Task: estimate the rev-vdW-DF2//r2SCAN+rVV10 result for the reaction MoO2Cl2 → MoO2Cl* + Cl* at a full inhibitor layer of pyridine (bound by pyridine → C5H4N* + ½ H2; 5.2 per nm²), less one molecule per cell, on bare TaN(100), cubic phase, distorted (simulation cell cross-section 1.54 nm²) (remark: not checked against measurements; its electronic state is in doubt; the ideal slab's distortion is peculiar to this cell).
Answer: reaction energy before product desorption, relative to the separated reactants -2.53 eV